crystal; case; functional; min. Hirshfeld spin on one CO ligand; max Hirshfeld ρ_spin on one CO ligand; Hirshfeld spin population on the nitrosyl ligand; Hirshfeld spin population on the tetrahydrofuran ligand
gaseous Co(CO)2(NO)(thf)⁺; doublet, cation of: dicarbonyl(nitrosyl)(tetrahydrofuran)cobalt; ωB97X-D3(BJ); 0.00; 0.01; -0.86; 0.06